Computed values

BiRhBaAs [P4/nmm, No. 129]
functional: r2SCAN+rVV10
magnetization: 0.052 T
spin polarization at the Fermi level: 8 %

PaIn2PbCl8 [P2/m, No. 10]
functional: r2SCAN+rVV10
magnetization: 0.031 T

Ir3Rh3Cr2 [Pmmm, No. 47]
functional: DFT-r2SCAN
magnetization: 0.30 T
spin polarization at the Fermi level: 37 %

Zn2MgCa7 [I4/mmm, No. 139]
functional: DFT-r2SCAN
magnetization: 0.089 T
spin polarization at the Fermi level: -9 %

Na2Li2IrO4 [C2/m]
functional: DFT-r2SCAN
magnetization: 0.12 T

Co2SrP2N [I4/mmm, No. 139]
functional: DFT-r2SCAN
magnetization: 0.081 T
spin polarization at the Fermi level: 43 %

Zr3Fe8Ga [R3m]
functional: DFT-r2SCAN
magnetization: 1.03 T
spin polarization at the Fermi level: -1 %

C20H30MnN16O4S2 [P-1, No. 2]
functional: r2SCAN+rVV10
magnetization: 0.080 T

AlPt6Rh [P4/mmm, No. 123]
functional: DFT-r2SCAN
magnetization: 0.23 T
spin polarization at the Fermi level: -34 %

AlIrV2 [F-43m, No. 216]
functional: DFT-r2SCAN
magnetization: 0.42 T
spin polarization at the Fermi level: -94 %

LaCr2Al20 [Fd-3m]
functional: DFT-r2SCAN
magnetization: 0.099 T
spin polarization at the Fermi level: 7 %

GaLa6Sb2 [P-62m, No. 189]
functional: r2SCAN+rVV10
magnetization: 0.25 T
spin polarization at the Fermi level: -25 %

C12H8Cl2CoN4 [Fdd2, No. 43]
functional: r2SCAN+rVV10
magnetization: 0.11 T

CoY6As2 [Imm2, No. 44]
functional: DFT-r2SCAN
magnetization: 0.20 T
spin polarization at the Fermi level: 40 %

Pa4LiO10 [I4/m, No. 87]
functional: DFT-r2SCAN
magnetization: 0.060 T
spin polarization at the Fermi level: 88 %

NiCr3V4 [Pmmm, No. 47]
functional: DFT-r2SCAN
magnetization: 0.048 T
spin polarization at the Fermi level: 65 %